formula; method; favored charge state with the Fermi energy at the gap centre [e]; most positive stable charge state [e]; most negative stable charge state [e]
adjacent Nb-on-W and O-on-Se substitution pair in suspended monolayer 2H-WSe2; HSE06; -1; 0.00; -1